Calculations on the Sr$_{2}$Li$_{2}$CTe(100) surface (Pmn2$_{1}$) (t$_{film}$ = 8.2 Å) with DFT-LDA yield an electron affinity of 2.45 eV.

Calculations on a two-dimensional (2D) nanosheet of Sb$_{2}$S$_{3}$ (C2/m) (2 layers thick) with SCAN yield an electron affinity of 4.84 eV.

With HSE06@PBE, we obtain for the Ag$_{3}$LiCl$_{4}$(100) surface (C2/m) (t$_{film}$ = 19.1 Å) an electron affinity of 4.14 eV.

Calculations on the Bi$_{2}$Ca$_{2}$Sr$_{2}$O(100) surface (Imm2) (t$_{film}$ = 9.6 Å) with HSE06 hybrid DFT yield an electron affinity of 2.56 eV.

With r2SCAN meta-GGA, we obtain for the hexagonal Gd$_{2}$O$_{3}$(0001) surface (P$\bar{3}$m1) (t$_{film}$ = 17.5 Å) an electron affinity of 1.88 eV. Experiment gives Gd2O3 (Ia-3) an electron affinity of 2.5 eV.

With HSE06@PBE, we obtain for the (100) surface of rutile GeO2 (P42/mnm) (11.1 Å film) an electron affinity of 5.95 eV.

Calculations on the thortveitite-type Y$_{2}$Si$_{2}$O$_{7}$(110) surface (t$_{film}$ = 5.4 Å) with DFT-LDA yield an electron affinity of 2.61 eV.

Calculations on the ordered AlP$_{0.2}$As$_{0.8}$(100) surface (Imm2) (t$_{film}$ = 4.0 Å) with r2SCAN meta-GGA yield an electron affinity of 3.64 eV.

Calculations on the Li$_{3}$PS$_{2}$Se$_{2}$(100) surface (P$\bar{4}$2$_{1}$m) (t$_{film}$ = 9.2 Å) with DFT-LDA yield an electron affinity of 3.86 eV.

With HSE06 hybrid DFT, we obtain for the ordered Ga$_{0.2}$Al$_{0.8}$Sb(100) surface (Imm2) (t$_{film}$ = 6.5 Å) an electron affinity of 4.68 eV.

With DFT (PBEsol), we obtain for the GeSi$_{2}$N$_{4}$(010) surface (P2$_{1}$/m) (t$_{film}$ = 5.9 Å) an electron affinity of 4.64 eV.

With HSE06@PBE, we obtain for a two-dimensional (2D) nanosheet of ordered WS$_{1.5}$Se$_{0.5}$ (Cm) (layer count 1) (remark: doubtful) an electron affinity of 3.56 eV.